Q: What does r²SCAN give for CuIrMgSc (space group F-43m, no. 216)?
A: The reflectance trough wavelength is 460 nm and the reflectivity at the dip is 42 %.

Q: What does r²SCAN give for hexagonal Laves phase Fe2Ta?
A: The reflectance trough wavelength is 700 nm and the reflectivity at the dip is 57 %.

Task: estimate the r²SCAN result for Ga4Au3CuCa2 (space group P-4m2, no. 115).
Answer: reflectance trough wavelength 700 nm and reflectivity at the dip 62 %

Task: estimate the r²SCAN result for Ga2Rh2SrB (space group P4/mmm, no. 123).
Answer: reflectance trough wavelength 600 nm and reflectivity at the dip 36 %

Task: estimate the r²SCAN result for Cu2CoZr3 (space group Cmmm, no. 65).
Answer: reflectance trough wavelength 430 nm and reflectivity at the dip 41 %

Q: What does r²SCAN give for Ga2Mg3Ba2 (space group C2/m, no. 12)?
A: The reflectance trough wavelength is 660 nm and the reflectivity at the dip is 49 %.

Task: estimate the r²SCAN result for Be8Re3W (space group P3m1, no. 156).
Answer: reflectance trough wavelength 440 nm and reflectivity at the dip 51 %

Task: estimate the r²SCAN result for NbTi2Te (space group P4/mmm, no. 123).
Answer: reflectance trough wavelength 470 nm and reflectivity at the dip 48 %

Q: What does r²SCAN give for Zn8Ni (space group I4/mmm, no. 139)?
A: The reflectance trough wavelength is 420 nm and the reflectivity at the dip is 59 %.

Task: estimate the r²SCAN result for Ga4Zn3La (space group P4/mmm, no. 123).
Answer: reflectance trough wavelength 610 nm and reflectivity at the dip 60 %

Q: What does r²SCAN give for Al2Pd4ZrHf (space group P-6m2, no. 187)?
A: The reflectance trough wavelength is 670 nm and the reflectivity at the dip is 30 %.

Q: What does r²SCAN give for Ag5PdMg4 (space group C2/m, no. 12)?
A: The reflectance trough wavelength is 500 nm and the reflectivity at the dip is 59 %.

Q: What does r²SCAN give for ZnPt3Sr4 (space group Pmm2, no. 25)?
A: The reflectance trough wavelength is 400 nm and the reflectivity at the dip is 40 %.

Task: estimate the r2SCAN+rVV10 result for La2PS (space group R-3m).
Answer: reflectance trough wavelength 740 nm and reflectivity at the dip 2 %

Task: estimate the r2SCAN+rVV10 result for K2TeCl5 (space group Cmcm, no. 63).
Answer: reflectance trough wavelength 420 nm and reflectivity at the dip 9 %

Q: What does r²SCAN give for NbTiC2 (space group R-3m, no. 166)?
A: The reflectance trough wavelength is 610 nm and the reflectivity at the dip is 33 %.

Task: estimate the r²SCAN result for Al4Ga2CuLa (space group P4/mmm, no. 123).
Answer: reflectance trough wavelength 570 nm and reflectivity at the dip 52 %

Q: What does r²SCAN give for Zr2Cu5Zn12 (space group R-3m)?
A: The reflectance trough wavelength is 400 nm and the reflectivity at the dip is 40 %.

Q: What does r²SCAN give for Ga3Nb2Hf3 (space group P63/mcm, no. 193)?
A: The reflectance trough wavelength is 740 nm and the reflectivity at the dip is 52 %.

Q: What does r²SCAN give for Pd5ZrGe (space group P4/mmm, no. 123)?
A: The reflectance trough wavelength is 400 nm and the reflectivity at the dip is 50 %.

Task: estimate the r²SCAN result for AlGa2AgSr (space group I-4m2, no. 119).
Answer: reflectance trough wavelength 740 nm and reflectivity at the dip 41 %

Q: What does r²SCAN give for BaMg2AuIn (space group I4mm)?
A: The reflectance trough wavelength is 660 nm and the reflectivity at the dip is 61 %.

Q: What does r2SCAN+rVV10 give for Y2LaTe3 (space group Immm, no. 71)?
A: The reflectance trough wavelength is 470 nm and the reflectivity at the dip is 12 %.

Task: estimate the r²SCAN result for c-titanium disulphide.
Answer: reflectance trough wavelength 440 nm and reflectivity at the dip 25 %

Task: estimate the r²SCAN result for ZnPdY (space group Cmcm, no. 63).
Answer: reflectance trough wavelength 410 nm and reflectivity at the dip 32 %

Task: estimate the r²SCAN result for Rh7Tm4Ge6 (space group Im-3m, no. 229).
Answer: reflectance trough wavelength 440 nm and reflectivity at the dip 44 %

Task: estimate the r²SCAN result for ZnPt2Mn (space group I4/mmm, no. 139).
Answer: reflectance trough wavelength 620 nm and reflectivity at the dip 58 %

Q: What does r²SCAN give for TiSnSb (space group Fddd)?
A: The reflectance trough wavelength is 470 nm and the reflectivity at the dip is 51 %.

Q: What does r²SCAN give for GaMn3 (space group Fm-3m, no. 225)?
A: The reflectance trough wavelength is 510 nm and the reflectivity at the dip is 33 %.

Task: estimate the r²SCAN result for InMgSr4 (space group P4/mmm, no. 123).
Answer: reflectance trough wavelength 430 nm and reflectivity at the dip 38 %

Task: estimate the r²SCAN result for Pd4MgBa2Ge3 (space group P-4m2, no. 115).
Answer: reflectance trough wavelength 440 nm and reflectivity at the dip 33 %

Q: What does r²SCAN give for PtLaAs (space group P63/mmc, no. 194)?
A: The reflectance trough wavelength is 460 nm and the reflectivity at the dip is 37 %.